The ligand transfer F* + AlCl(CH3)2 → CH3* + AlFCl(CH3), which hands CH3 to a top Hf atom (originally bonded to 5 F and 3 O) on fluorinated m-HfO2(-111) with 18.3 F/nm² (surface area of 1.31 nm² per cell) was studied in RPBE//r²SCAN+rVV10 (remark: r2SCAN+rVV10 missed its lab check on barriers; a higher saddle may lie on the way; other bonds change too; the barrier may be largely the molecule's release from another site; the starting site has a lower form; the surface is metastable, as it has a lower form; this method's largest rise lies between other states), where its activation barrier (from the adsorbed state) equals 1.12 eV, its transition-state energy (relative to the separated reactants) equals 1.13 eV, its reverse barrier (from the adsorbed products) equals 0.65 eV and its overall barrier (largest rise from any state to a later one, desorption included) equals 1.19 eV. The reaction Cl(g) → Cl(surface) on NiAl(110) + 1.1 Cl/nm² (adsorbed on the bare surface) (surface area of 0.92 nm² per cell) was studied in r²SCAN+rVV10 (remark: this method missed its lab check), where its mean reaction energy (from zero up to this coverage) equals -3.41 eV. Within transition-state theory on optB88-vdW//r²SCAN+rVV10, trichloro(cyclopentadienyl)hafnium adsorbed on bare (0001) face of ruthenium (1.01 nm² slab cell, gas phase at 10 Pa) (remark: not checked against measurements; the adsorbed molecule has a nearly broken bond) is found to have a log10 of the equilibrium fractional coverage by the intact molecule, ignoring reactions (250 °C) of 0.0. The B_{Si}–F_{i} complex in α-quartz silica [P3221, no. 154] (charge -1, spin 1/2, about C1 symmetry, nucleus: O with 2 Si at 1.68 to 1.85 Å, 2.01 Å from the atom with the most spin) was studied in HSE06 hybrid DFT, where its isotropic ¹⁷O hyperfine coupling a equals -12.1 MHz, its axial ¹⁷O hyperfine coupling b (A∥ = a + 2b) equals -85.2 MHz, its net spin on the atom (in its Voronoi cell) equals 0.502 electrons, its net s spin on the atom (in its PAW sphere) equals 0.006 electrons and its net p spin on the atom (in its PAW sphere) equals 0.435 electrons. Zr-doped Pca21 HfO2, 75% of cation sites, with (010)-layered dopants occupying adjacent cation planes in sequence (σ = 0, Zr24Hf8O64 cell, uniform +P → tetragonal → −P switching) was studied in r²SCAN+rVV10 (remark: not checked against measurements), where its switching barrier equals 52.0 meV per formula unit, its energy of the reversed state relative to the start, with the dopants left in place equals -0.1 meV per formula unit and its spontaneous polarization (half the charge switched along c) equals 53.8 μC/cm². niobium tetratelluride [P4/mcc, no. 124] (r²SCAN geometry) was studied in HSE06 hybrid DFT (remark: without dispersion, so weakly bound layers or chains may lie too far apart), where its ballistic conductance per area (across the (001) plane) equals 0.253 ×10¹⁵ S/m², its ballistic conductance per area (across the (100) plane) equals 0.110 ×10¹⁵ S/m², its ballistic conductance per area (across the (110) plane) equals 0.110 ×10¹⁵ S/m², its ballistic conductance per area (across the (101) plane) equals 0.207 ×10¹⁵ S/m² and its ballistic conductance per area (across the (111) plane) equals 0.181 ×10¹⁵ S/m². interstitial H near the a-Al2O3/a-InGa3Zn2O8 interface (0.6 Å into the amorphous Al2O3 from interface 1, bonded to 1 O at charge +1, bonded to 2 O at charge -1, Fermi level at the VBM of amorphous InGa3Zn2O8, against H2 molecules) was studied in HISS (remark: one site in one model; not checked against measurements), where its formation energy (charge +1) equals -3.86 eV. Within ωB97M-V/SMD//B3LYP-D4, the aqueous cleavage of the In-O bond of In(OH)2(H2O)-OIn(OH)2(H2O) (a cluster model of In2O3) by HF (3 further explicit waters, etchant at 1 mol/L, a path on which the metal first binds the new group) (remark: this method missed its lab check; includes the metal's uptake of water; the metal may hold too few waters; forms with a further bridge, which can be much lower, were left out) is found to have an electronic energy of the reactant complex relative to the separated reactants of -136.5 kJ/mol, an electronic energy of the first transition state relative to the separated reactants (In-F forms) of -105.4 kJ/mol, an electronic energy of the intermediate relative to the separated reactants (with the bond whole and a new group other than water on the metal) of -150.7 kJ/mol, an electronic energy of the second transition state relative to the separated reactants (In-O breaks) of -97.9 kJ/mol and an electronic energy of the product complex relative to the separated reactants of -105.2 kJ/mol.